DFT results

crystal; space group; functional; remark; ΔEf [eV/atom]
La2Li6C2SeS; No. 8; AM05; doubtful: it includes the strain energy of another functional's geometry; -0.57
Ga3AlS6; Cm; PBE+D3; doubtful: it includes the strain energy of another functional's geometry; -0.84
HfZr2AlC4; Pmmm; GGA-PBEsol; -; -0.48
ZnBe3STeSe2; No. 8; r2SCAN+rVV10; -; -0.81